Computed values

α-beryllium oxide, diffusion of interstitial S, path: the lowest for long-range travel along one line, charge +2 by PBEsol (remark: not checked against measurements) -> migration barrier 0.68 eV